At the DFT (PBEsol) level, Ra2ScBiO6 (Fm-3m) shows an elastic Debye temperature of 411.3 K. According to hybrid DFT (HSE06), Ba2SrIn (P4/mmm) has an elastic Debye temperature of 141.2 K. According to DFT (PBEsol), Au2CaGeSe2Te2 (C2) has an elastic Debye temperature of 123.4 K. At the DFT (PBEsol) level, MgZrP2 (R-3m) shows an elastic Debye temperature of 445.1 K. At the MACE-MPA-0 (machine-learned potential) level, Ta10NiPt (C2/m) shows an elastic Debye temperature of 245.8 K. At the DFT (PBEsol) level, YCo2B2 (Fddd) shows an elastic Debye temperature of 447.1 K. At the WC level, Mg2PdO4 (Cmmm) shows an elastic Debye temperature of 574.3 K. At the DFT (PBEsol) level, Zr2TiCu (P4/mmm) shows an elastic Debye temperature of 334.2 K. At the hybrid DFT (HSE06) level, NiCuIn (Amm2) shows an elastic Debye temperature of 305.4 K. At the DFT (PBEsol) level, Ru2AgNi (P4mm) shows an elastic Debye temperature of 416.6 K. According to DFT (PBEsol), In2BiSe (R-3m) has an elastic Debye temperature of 161.5 K. According to hybrid DFT (HSE06), Cu3Sn4 (C2/m) has an elastic Debye temperature of 233.8 K. According to DFT (PBEsol), CoAsTe (Pmn2_1) has an elastic Debye temperature of 396.0 K. At the hybrid DFT (HSE06) level, AuGeP (P3m1) shows an elastic Debye temperature of 204.5 K. According to hybrid DFT (HSE06), TiRh2Li (P4/mmm) has an elastic Debye temperature of 411.9 K. At the DFT (PBEsol) level, CaRh2C2 (Fddd) shows an elastic Debye temperature of 370.9 K.